Calculated properties

AlGa$_{2}$InP$_{4}$ (R3m) by PBEsol => unit-cell parameter a 3.924 angstrom, c 38.60 angstrom
MoWGe$_{2}$Si$_{2}$, film, in (100) orientation,, ~8 Å thick, indexed on the ordered crystal's axes by PBE => unit-cell parameter a 3.281 angstrom, cell length b 6.570 angstrom, mean nearest-neighbour distance 2.593 angstrom, separation of the outermost nuclei along the surface normal 6.927 angstrom
YCo5 (P6/mmm) by PBE (remark: doubtful: it includes the strain energy of another functional's geometry) => ΔE$_{f}$ -0.1 eV/atom
half-Heusler BiCuMg (F-43m), Ge atom occupying a Bi lattice site, 1/8 substitution by PBE (remark: doubtful) => substitution energy E$_{sub}$ 0.1 eV